{"formula": "Dy3SnC", "sg": "Pm-3m, No. 221", "xc": "r2SCAN", "temperature coefficient of resistance (TCR) at 300 K [% per K]": 0.37, "specific electrical resistance at 77 K [μΩ-cm]": 6.1, "300 K resistivity of a 8 nm line along the most conductive of the three axes [μΩ-cm]": 67, "current-weighted electron mean free path at 300 K [nm]": 6.9, "transport relaxation time τ_tr (Drude model, 300 K) [fs]": 14, "electronic heat conductivity λ_e at 300 K by the Wiedemann–Franz–Lorenz law [W/m-K]": 22}
{"formula": "KSrVO4", "sg": "P212121, No. 19", "xc": "r2SCAN", "centroid of the K-projected phonon DOS [cm^-1]": 136, "centroid of the Sr-projected phonon DOS [cm^-1]": 132, "centroid of the V-projected phonon DOS [cm^-1]": 429, "centroid of the O-projected phonon DOS [cm^-1]": 403}
{"formula": "YPdSn", "sg": "P-62m, No. 189", "xc": "r2SCAN", "temperature coefficient of resistance (TCR) at 300 K [% per K]": 0.35, "specific electrical resistance at 77 K [μΩ-cm]": 5.7, "300 K resistivity of a 8 nm line along the most conductive of the three axes [μΩ-cm]": 32, "current-weighted electron mean free path at 300 K [nm]": 10, "transport relaxation time τ_tr (Drude model, 300 K) [fs]": 18, "electronic heat conductivity λ_e at 300 K by the Wiedemann–Franz–Lorenz law [W/m-K]": 25}
{"formula": "CaSn2O3", "sg": "Pnma, No. 62", "case": "temperature: 600 K", "xc": "r2SCAN+rVV10", "median mean free path (MFP) of heat-conducting phonons [nm]": 27, "median group velocity of heat-carrying phonons [km/s]": 2.1, "median phonon scattering time for heat-carrying modes [ps]": 13}